Task: estimate the r²SCAN result for AsO6ScSr2 (Fm-3m).
Answer: volume per atom 11.9 Å3/atom

Q: What does r²SCAN+rVV10 give for NpSe2Br2 (C2/m)?
A: The calculated lowest direct bandgap is 0.82 eV and the calculated band gap with SOC is 0.80 eV.

Q: What does r²SCAN give for Ge2P2S6 (P21/c)?
A: The electric field gradient Vzz at Ge is -8.75 ×10²¹ V/m², the ηQ(Ge) is 0.56, the Ge NQCC (absolute value) is 41.5 MHz, the position of the highest-frequency peak in the germanium NQR spectrum is 6.73 MHz, the electric field gradient Vzz at P is -0.48 ×10²¹ V/m² and the ηQ(P) is 0.92.

Q: What does r²SCAN+rVV10 give for C13H12AgN3S2 (P-1)?
A: The Ag 4d PDOS per atom integrated over occupied states is 9.9, the centre of gravity of the occupied Ag 4d states with respect to the top of the valence band is -2.25 eV, the C 2p PDOS per atom integrated over occupied states is 2.8, the centre of gravity of the occupied C 2p states with respect to the top of the valence band is -5.44 eV, the N 2p PDOS per atom integrated over occupied states is 3.6 and the centre of gravity of the occupied N 2p states with respect to the top of the valence band is -3.99 eV.

Task: estimate the r²SCAN+rVV10 result for Ge2I2Te (R-3m).
Answer: shortest Ge–Te bond length 2.97 angstrom and shortest Ge–I bond length 3.01 angstrom

Q: What does r²SCAN+rVV10 give for I5K2NORu (Pnma)?
A: The Ru NQCC (absolute value) is 42.6 MHz, the position of the highest-frequency peak in the ruthenium NQR spectrum is 12.8 MHz, the electric field gradient Vzz at O is 8.43 ×10²¹ V/m², the ηQ(O) is 0.08, the O NQCC (absolute value) is 5.22 MHz and the position of the highest-frequency peak in the oxygen NQR spectrum is 1.56 MHz.

Task: estimate the r²SCAN result for CrMoVW2 (P21/m).
Answer: volume per atom 14.5 Å3/atom

Task: estimate the r²SCAN result for CuCrGeS4 (Imma).
Answer: hole mass along the a-axis 0.64 m0, m*h,∥c 1.1 m0 and hole mass along the b-axis 1.4 m0

Task: estimate the r²SCAN+rVV10 shifted to the HSE06 gap result for BaKPSe4 (Pnma).
Answer: a-axis refractive index at 589 nm 2.29, refractive index along the b axis at 589 nm 2.45 and index of refraction along c at a wavelength of 589 nm 2.34

Task: estimate the r²SCAN shifted to the HSE06 gap with spin–orbit coupling result for Cl6PbRb2Zn (R-3).
Answer: direct optical absorption onset E_onset at 1 μm⁻¹ 4.20 eV, calculated absorption onset energy minus bandgap 0.68 eV, direct optical absorption onset E_onset at 10 μm⁻¹ 4.20 eV, direct optical absorption coefficient α at λ = 589 nm 0.00 per μm and η_max of an ideal 0.5 μm thick solar cell (direct transitions only) 0.0 %

Task: estimate the HSE06 result for Gd2LiRbS4 (Cmcm).
Answer: calculated lowest direct bandgap 2.87 eV

Q: What does r²SCAN give for Mg4In3Ga2 (C2/m)?
A: The mean Bader effective charge QB of Mg is 1.46 e, the mean Bader effective charge QB of In is -0.94 e and the mean Bader effective charge QB of Ga is -1.52 e.